DFT results

Experiment gives NaTaO3 (perovskite) a band gap of 4.0 eV (approximate value).
Q: What does r2SCAN give for NaTaO3 (Cmmm)?
A: The calculated E_gap is 2.82 eV.

Task: estimate the r²SCAN+rVV10 result for Pb2GeSi7 (R3m) (at the lattice parameters of Sn2GeSi7).
Answer: density of states within about 0.2 eV of the Fermi energy 0.095 states/eV per atom

Task: estimate the vdW-DF2 result for CuInS2 (copper indium disulfide) (R3m).
Answer: energy relative to the I-42d phase 55.96 meV per atom

Task: estimate the LDA result for Mn4BC (I422).
Answer: formation energy -0.20 eV/atom

Task: estimate the HSE06 result for Au2HfCl2Br4 (C2/m).
Answer: calculated E_gap 2.53 eV

Task: estimate the r2SCAN result for YHfIr2 (P4/mmm).
Answer: formation energy -0.96 eV/atom

Task: estimate the r²SCAN+rVV10 result for Bi4Se2S (R-3m).
Answer: average volume per atom 29.9 Å³ per atom

Q: What does PBEsol give for Sb2Ga2S5Se (C2)?
A: The effective mass of electrons is 0.46 m₀.

Measurements on NbSe2 (trigonal prismatic polymorph) find a band gap of 0 eV (a metal, no gap).
Task: estimate the optPBE-vdW result for 3R-niobium(IV) selenide.
Answer: calculated E_gap 0.00 eV

Task: estimate the PET-OMat-S (machine-learned potential) result for PbSiC (P-3m1).
Answer: average volume per atom 22.2 Å³ per atom

Q: What does HSEsol give for AuAgCuZn (F-43m)?
A: The density of states within about 0.2 eV of the Fermi energy is 0.231 states/eV per atom and the average electron speed at the Fermi level is 15.13 10⁵ m/s.

Q: What does PBEsol give for SrCuBiSe3 (P21/m)?
A: The ΘD (elastic) is 214.3 K.

Task: estimate the HSE06 result for CuCd2GaTe4 (I-42m).
Answer: formation energy -0.49 eV/atom

Q: What does SevenNet-0 (machine-learned potential) give for Tl2CdZnF6 (P4/mmm) (+2.4% biaxial strain parallel to (001))?
A: The average volume per atom is 17.1 Å³ per atom.

Task: estimate the vdW-DF-C09 result for InGa4PAs4 (Cm) (remark: doubtful: it includes the strain energy of another functional's geometry).
Answer: formation energy -0.29 eV/atom

Q: What does PET-OMat-S (machine-learned potential) give for BaSr3Al8 (P3m1)?
A: The elastic constant C44 is 27.99 GPa, the isotropic Poisson ratio (VRH) is 0.198, the speed of sound (longitudinal, polycrystalline) is 5.020 km/s, the transverse acoustic velocity vT in polycrystalline form is 3.082 km/s and the ΘD (elastic) is 348.8 K.